Simulation summary

Compound	Space group	Theory	Incompressibility [GPa]
orthorhombic Ga3Al2As4Sb	#44	DFT (PBE)	59